Computed values

1. As3La8SiTe4 in R-3m, rhombohedral: r²SCAN+rVV10 Te 5p projected DOS at the Fermi level (states/eV per Te atom) 0.071